First-principles data

| compound | space group | functional | unit-cell edge length a [Å] | c [Å] | mass density [g cm⁻³] | ⟨d_NN⟩ [Å] |
|---|---|---|---|---|---|---|
| KAgIn2Se4 | I-4, tetragonal | GGA-PBE | 6.818 | 11.02 | 4.488 | 2.706 |